Calculated properties

Li2ZnGe2Si2 in I-4 was studied in r2SCAN meta-GGA, where its D<sub>calc</sub> equals 3.88 g cm⁻³, its signed distance to the hull of all other phases (positive above) equals 79 meV atom⁻¹ and its cohesive energy per atom equals 3.24 eV per atom.
Within r2SCAN meta-GGA, CaAcV<sub>2</sub>O<sub>6</sub> in Imm2 is found to have a V/N of 11.6 Å³/atom.